{"compound": "O vacancy with added H near the amorphous SiO2/amorphous InGaZnO4 interface (model 2)", "system": "3.2 Å from interface 1 on the amorphous InGaZnO4 side", "method": "HISS", "remark": "one site in one model; shallow levels aren't counted; the passivant doesn't stay bonded at the defect; includes a wider rearrangement of the stack", "stable charge with the Fermi level at the VBM of amorphous InGaZnO4 [e]": 3, "stable charge with the Fermi level at the CBM of amorphous InGaZnO4 [e]": 1}
{"compound": "an O vacancy with added N near the interface of amorphous Al2O3 on amorphous InGaZnO4", "system": "6.4 Å into the amorphous InGaZnO4 from interface 1", "method": "TASK", "remark": "one site in one model; shallow levels aren't counted; the passivant doesn't stay bonded at the defect; includes a wider rearrangement of the stack", "stable charge with the Fermi level at the VBM of amorphous InGaZnO4 [e]": 4, "stable charge with the Fermi level at the CBM of amorphous InGaZnO4 [e]": -1}